Calculations on the +0.8% strained C-terminated 3C-SiC(111) surface functionalized with ⅔ CN and ⅓ H with r2SCAN yield an E_vac − E_CBM of 8.61 eV. With HSE06, we obtain for ⅔ H + ⅓ Br on Si(111) at −1% strain an E_vac − E_CBM of 4.41 eV.